PBEsol on HSE06 geometries gives a substitutional Al impurity at the B site in h-BN (at the measured lattice, charge -1, spin 1/2, about Cs symmetry, nucleus: N with 2 B at 1.41 Å and 1 Al at 1.79 Å, 3.34 Å from the atom with the most spin) (remark: this charge is never the stable one) an isotropic ¹⁴N hyperfine coupling a of 11.3 MHz, an axial ¹⁴N hyperfine coupling b (A∥ = a + 2b) of 2.31 MHz, a quadrupole coupling eQVzz/h of ¹⁴N of -2.44 MHz and a net spin on the atom (in its Voronoi cell) of 0.047 electrons.

r2SCAN on HSE06 geometries gives Zr on Al's site next to interstitial H in wurtzite AlN (P63mc) (charge -1, spin 1/2, about Cs symmetry, nucleus: N with 3 Al at 1.84 to 1.85 Å and 1 Zr at 2.20 Å, 2.2 Å from the atom with the most spin) (remark: in a test radical the isotropic part was over 25% off the all-electron value) an isotropic ¹⁴N hyperfine coupling a of 0.56 MHz and an axial ¹⁴N hyperfine coupling b (A∥ = a + 2b) of 1.37 MHz.

r2SCAN on HSE06 geometries predicts that a substitutional Tc impurity at the Ga site in GaN (charge +2, spin 1, about C3v symmetry, nucleus: N with 1 Tc at 1.92 Å and 3 Ga at 2.03 Å, 1.92 Å from the atom with the most spin) (remark: in a test radical the isotropic part was over 25% off the all-electron value) has an isotropic ¹⁴N hyperfine coupling a of 1.94 MHz and an axial ¹⁴N hyperfine coupling b (A∥ = a + 2b) of -1.61 MHz.

DD-PBE0 on HSE06 geometries predicts that a pair made of a substitutional Hf impurity at the Si site and a substitutional Al impurity at the Si site in β-N4Si3 (charge 0, spin 1/2, about Cs symmetry, nucleus: N with 1 Si at 1.72 Å, 1 Al at 1.86 Å and 1 Hf at 2.02 Å, with the most spin) has an isotropic ¹⁴N hyperfine coupling a of 19.5 MHz, an axial ¹⁴N hyperfine coupling b (A∥ = a + 2b) of 33.5 MHz, a quadrupole coupling eQVzz/h of ¹⁴N of 5.06 MHz and a net spin on the atom (in its Voronoi cell) of 0.693 electrons.